At the r2SCAN molecular dynamics level, one impact of a neutral 25 eV Ar atom on AlN(0001), with NH2 on three in four of the top Al atoms and NH3 on the rest (incident along the normal, aimed at a point 0.1 Å from the highest Al atom, on a line that passes 0.75 Å from H 0.6 Å above the top and 0.90 Å from H 0.5 Å above the top, slab at 0 K) (remark: not checked against measurements; one trajectory, not a mean) shows an exit angle of the reflected Ar (from the normal) of 4 degrees and a scattering angle of the reflected Ar (from its incident direction) of 176 degrees.